Computed values

Compound, Space group, Theory, Result
Ag₆Cu, I4/mmm, LDA, DOS within ~0.4 eV of EF 0.273 states/eV per atom
B₂AsP, P4̄m2, r2SCAN, cell volume per atom 13 Å³/atom